First-principles data

| compound | space group | case | functional | remark | result |
|---|---|---|---|---|---|
| α-Al2O3 | R-3c | F on O's site next to Ga on Al's site, charge 0, spin 1/2, about C1 symmetry, nucleus: Al with 6 O at 1.82 to 1.99 Å, 3.62 Å from the atom with the most spin | hybrid DFT (HSE06) | this charge is never the stable one | e²qQ/h of ²⁷Al -3.91 MHz; asymmetry parameter of the electric-field-gradient (EFG) tensor 0.63; ∫(ρ↑ − ρ↓) dV over the atom's Voronoi cell 0.003 electrons; spin-up minus spin-down s occupation in the atom's PAW sphere 0.001 electrons; spin-up minus spin-down p occupation in the atom's PAW sphere 0.001 electrons; atomic d spin population ρd (PAW sphere) 0.001 electrons |
| rutile SnO2 | - | Al dopant on a Sn site next to an Al dopant on a Sn site (Al_Sn–Al_Sn), charge 0, spin 1, about C1 symmetry, nucleus: Al with 6 O at 1.87 to 2.17 Å, part of the defect, 2.17 Å from the atom with the most spin | r2SCAN on HSE06 geometries | - | e²qQ/h of ²⁷Al -3.46 MHz; ∫(ρ↑ − ρ↓) dV over the atom's Voronoi cell -0.008 electrons |
| hafnon (HfSiO4) | - | Al dopant on a Si site next to an interstitial H atom (Al_Si–H_i), charge -1, spin 1/2, about C1 symmetry, nucleus: Al with 4 O at 1.73 to 1.75 Å and 1 H at 1.93 Å, part of the defect, 1.93 Å from the atom with the most spin | DD-PBE0 on HSE06 geometries | this charge is never the stable one | e²qQ/h of ²⁷Al -9.04 MHz; ∫(ρ↑ − ρ↓) dV over the atom's Voronoi cell 0.003 electrons |
| 2H-AlN | - | Sb dopant on a N site (Sb_N), charge +2, spin 1, about Cs symmetry, nucleus: Al with 3 N at 1.85 to 1.86 Å and 1 Sb at 2.44 Å, 2.44 Å from the atom with the most spin | DD-PBE0 on HSE06 geometries | - | e²qQ/h of ²⁷Al 11.4 MHz; ∫(ρ↑ − ρ↓) dV over the atom's Voronoi cell 0.035 electrons |
| rutile GeO2 | P42/mnm | Al on Ge's site next to Al on Ge's site, charge 0, spin 1, about Cs symmetry, nucleus: Al with 6 O at 1.85 to 2.02 Å, part of the defect, 2.02 Å from the atom with the most spin | hybrid DFT (HSE06) | - | e²qQ/h of ²⁷Al -5.06 MHz; asymmetry parameter of the electric-field-gradient (EFG) tensor 0.86; ∫(ρ↑ − ρ↓) dV over the atom's Voronoi cell -0.007 electrons; spin-up minus spin-down s occupation in the atom's PAW sphere -0.002 electrons; spin-up minus spin-down p occupation in the atom's PAW sphere -0.003 electrons; atomic d spin population ρd (PAW sphere) -0.002 electrons |